[r²SCAN] a-InGaZnO4 (low density, 4.75 g/cc), Ga atom (bonded to 5 O; to 4 O without the defect; 3.33 Å from the defect) at interstitial H (charge -1; as a hydroxyl; nearest metals Zn at 2.5 Å, In at 2.9 Å, Ga at 3.3 Å, Ga at 3.4 Å and Zn at 3.6 Å) (remark: such values missed their lab check; a learned potential made the glass; it may ionize in a larger cell; metals trap two of the electrons, and in HSE06 such forms are almost never as stable as charge +1): quadrupole coupling C_Q of ⁷¹Ga = -16.9 MHz, field-gradient asymmetry η = 0.15